| compound | case | theory | remark | result |
|---|---|---|---|---|
| amorphous In-Zn oxide (In:Zn = 2:1) | In atom (bonded to 5 O; 3.28 Å from the defect) at interstitial H (charge -1; as H on metal; nearest metals Zn at 1.9 Å, In at 2.0 Å, Zn at 2.1 Å, Zn at 2.8 Å and In at 3.3 Å) | LAK on r²SCAN geometries | such values missed their lab check, which had only other elements; a learned potential made the glass; usually not the lowest form at this charge | ¹¹⁵In C_Q -125 MHz |
| amorphous InZnO_x (In/Zn = 5/1) | In atom (bonded to 7 O at 2.10 to 2.53 Å), non-defective cell, melt-quench realization 6 | HSE06 on r²SCAN geometries | such values missed their lab check, which had only other elements; a learned potential made the glass | ¹¹⁵In C_Q -287 MHz |
| amorphous In-Ga-Zn-O (In:Ga:Zn = 3:2:1) | In atom (bonded to 6 O; 3.52 Å from the defect) at interstitial H (charge +1; as a hydroxyl; nearest metals Zn at 2.4 Å, In at 2.6 Å, Zn at 2.8 Å, Ga at 3.2 Å and Ga at 3.4 Å) | r2SCAN | such values missed their lab check, which had only other elements; a learned potential made the glass | ¹¹⁵In C_Q 176 MHz; quadrupolar asymmetry parameter η_Q 0.65 |
| amorphous In-Ga-Zn-O (In:Ga:Zn = 3:1:1) | In atom (bonded to 5 O; 3.76 Å from the defect) at an O vacancy (charge +2; the missing O was bonded to 2 In and 1 Ga; nearest metals Ga at 2.1 Å, In at 2.2 Å, In at 2.3 Å, In at 3.2 Å and Zn at 3.3 Å) | r2SCAN | such values missed their lab check, which had only other elements; a learned potential made the glass; includes a lasting rearrangement of the glass | ¹¹⁵In C_Q -295 MHz; quadrupolar asymmetry parameter η_Q 0.39 |